Relaxed structures from a DFT study of these cases:
- bulk polar (Pca21) Hf0.5Zr0.5O2; ordered alloy, stress-free
- bulk rock-salt ZrN; stress-free
- a shorted capacitor of polar (Pca21) Hf0.5Zr0.5O2 (001) between ZrN(110) electrodes; 8 cation planes thick, ordered alloy, rock-salt ZrN strained to fit the film, abrupt single-domain model

They can include metastable forms, forms that only their symmetry keeps from distorting, and reference structures, such as a clean host or a free molecule. Many lattices were held, and may come from another functional. Learned potentials proposed many of the starting structures, and made any amorphous part.

A periodic stack of film and electrode (24 Hf, 36 N, 96 O and 60 Zr atoms), relaxed in r2SCAN+rVV10 with its third lattice vector free:
216
Lattice="5.2453 0 0 0.0046 15.1053 0 1.4499 -0.7177 31.4198" pbc="T T T"
Zr 2.443 7.597 0.006
Hf 4.962 5.026 0.24
Zr 2.331 2.415 0.253
O 3.575 11.066 0.367
O 0.692 6.689 0.622
O 3.375 0.848 0.697
O 0.59 1.524 0.746
O 3.24 5.912 0.864
O 4.046 8.632 0.925
O 1.104 11.46 0.908
O 1.445 13.966 1.039
O 3.917 3.508 1.207
O 1.252 4.01 1.212
O 4.163 13.649 1.241
O 1.375 8.978 1.271
Zr 2.779 10.32 2.097
Hf 0.25 12.696 2.443
Zr 2.807 14.893 2.424
Hf 5.304 2.544 2.545
Hf 5.277 7.714 2.468
Zr 2.669 4.957 2.606
O 1.903 1.633 3.053
O 4.542 11.023 3.089
O 4.481 5.95 3.181
O 1.766 6.639 3.177
O 4.468 0.894 3.266
O 1.927 11.685 3.305
O 3.667 8.703 3.546
O 1.209 14.084 3.705
O 3.784 3.572 3.753
O 1.112 3.927 3.761
O 1.004 8.93 3.773
O 3.856 13.611 3.772
Zr 2.369 7.712 4.92
Hf 4.982 10.019 4.927
Zr 2.393 2.557 5.005
Hf 5.007 4.966 5.019
Hf 5.016 14.979 5.028
Zr 2.414 12.687 5.056
O 3.226 5.929 5.623
O 3.259 0.873 5.721
O 0.626 1.592 5.699
O 0.635 6.637 5.727
O 3.272 10.997 5.733
O 0.62 11.68 5.739
O 3.968 8.623 6.184
O 1.322 9.036 6.244
O 3.964 3.578 6.254
O 1.323 3.949 6.263
O 3.965 13.653 6.318
O 1.319 14.054 6.28
Hf 5.335 2.619 7.53
Zr 2.706 4.977 7.495
Hf 5.348 7.665 7.484
Zr 2.715 9.999 7.508
Hf 5.356 12.68 7.549
Zr 2.721 -0.069 7.571
O 1.849 1.636 8.235
O 4.481 5.962 8.194
O 1.857 6.692 8.192
O 4.486 0.918 8.257
O 4.47 11.021 8.292
O 1.858 11.695 8.264
O 3.765 3.595 8.759
O 1.136 3.985 8.798
O 3.789 8.642 8.761
O 1.138 9.034 8.769
O 3.8 13.664 8.844
O 1.153 14.049 8.807
Hf 4.986 4.953 10.019
Zr 2.379 7.665 10.02
Hf 5.021 9.999 10.046
Hf 5.015 -0.093 10.08
Zr 2.374 2.607 10.086
Zr 2.407 12.689 10.09
O 3.233 5.946 10.709
O 0.602 6.678 10.695
O 3.26 0.892 10.785
O 0.587 1.617 10.765
O 0.662 11.657 10.835
O 3.308 11.026 10.853
O 3.94 3.585 11.244
O 3.959 8.656 11.311
O 1.349 9.047 11.287
O 1.344 14.04 11.322
O 1.264 3.996 11.355
O 3.994 13.674 11.414
Zr 2.673 5.003 12.527
Hf 5.366 7.696 12.502
Zr 2.732 -0.089 12.642
Hf 5.273 2.586 12.594
Zr 2.76 10.019 12.639
Hf 5.385 12.635 12.622
O 1.823 1.659 13.121
O 4.507 6.011 13.233
O 1.816 6.718 13.175
O 1.861 11.661 13.412
O 4.509 11.009 13.481
O 4.351 0.993 13.571
O 3.697 3.637 13.64
O 1.178 9.04 13.799
O 1.198 14.031 13.812
O 3.874 8.595 13.893
O 1.052 3.911 13.993
O 3.833 13.609 13.979
Zr 2.419 2.605 14.994
Zr 2.453 7.613 14.998
Hf 4.776 5.001 15.067
Zr 2.558 12.517 15.249
Hf 5.099 14.692 15.244
Hf 5.044 9.776 15.285
O 2.935 5.759 15.383
O 1.059 1.196 15.607
O 4.055 3.37 15.947
O 3.311 10.752 15.876
O 1.24 8.601 16.22
O 1.283 13.631 16.313
O 0.908 11.101 16.436
O 3.78 0.825 16.452
O 3.813 8.43 16.574
O 4.101 13.347 16.618
O 1.482 3.5 16.7
O 5.334 5.952 16.785
Hf 5.223 2.188 17.029
Zr 2.339 9.824 17.653
Hf 5.697 12.465 17.947
Hf 4.349 7.21 18.169
Zr 3.76 -0.263 18.315
Zr 1.008 4.732 18.361
O 2.644 6.034 18.434
O 4.089 11.039 18.411
O 5.703 0.845 18.474
O 4.469 3.481 18.503
O 5.981 8.486 18.554
O 2.201 13.531 18.591
N 1.474 11.049 19.322
N 3.346 8.556 19.622
N 4.872 13.54 19.706
N 5.169 6.001 19.793
Zr 5.061 9.808 19.948
N 3.218 0.943 20.01
N 1.596 3.466 20.027
Zr 3.171 12.216 20.005
Zr 1.407 -0.261 20.108
Zr 5.041 2.183 20.15
Zr 3.423 4.666 20.085
Zr 1.668 7.277 20.069
Zr 4.156 -0.383 21.638
Zr 2.423 2.195 21.641
Zr 5.919 4.792 21.635
Zr 4.224 7.242 21.571
N 5.921 8.546 21.589
Zr 2.45 9.731 21.609
N 4.151 11.017 21.577
Zr 5.872 12.285 21.583
N 2.385 13.528 21.649
N 2.476 5.966 21.666
N 5.901 0.938 21.788
N 4.199 3.451 21.77
Zr 3.285 4.735 23.334
Zr 1.544 7.279 23.252
N 3.285 8.537 23.347
Zr 5.043 9.791 23.26
Zr 3.3 12.242 23.292
Zr 1.547 -0.345 23.354
N 3.306 0.905 23.374
Zr 5.046 2.183 23.366
N 1.554 3.451 23.359
N 5.037 6.002 23.39
N 1.53 11.041 23.35
N 5.049 13.508 23.393
N 5.931 0.91 25.047
N 4.168 3.463 25.022
Zr 5.924 4.71 25.047
N 2.406 6.006 24.966
Zr 4.151 7.279 25.024
N 5.903 8.536 24.973
N 4.17 11.034 24.983
N 2.442 13.508 24.999
Zr 4.175 -0.35 25.136
Zr 2.445 2.154 25.112
Zr 2.399 9.815 25.075
Zr 5.912 12.3 25.129
Zr 1.532 -0.322 26.719
Zr 3.27 4.732 26.688
N 5.007 6.014 26.685
Zr 1.517 7.272 26.659
N 3.296 8.51 26.656
Zr 5.033 9.829 26.747
Zr 3.358 12.253 26.732
Zr 5.022 2.173 26.755
N 1.51 3.477 26.76
N 1.577 11.024 26.8
N 3.288 0.922 26.867
N 5.08 13.512 26.91
N 2.383 5.99 28.143
N 4.148 3.488 28.163
N 5.898 8.525 28.245
N 5.921 0.879 28.319
Zr 4.132 7.267 28.33
Zr 2.453 9.664 28.324
Zr 2.359 2.248 28.406
Zr 5.847 4.822 28.383
Zr 4.149 -0.348 28.519
Zr 6.079 12.276 28.525
N 4.203 11.12 28.562
N 2.43 13.444 29.698
O 3.471 1.2 29.838
O 1.486 3.541 29.91
O 5.01 6.06 29.913
O 1.737 10.84 29.944
O 3.027 8.314 30.058
O 5.054 13.408 30.055
Zr 3.554 11.953 30.573
Hf 6.572 14.161 31.349
Hf 1.517 9.337 31.353
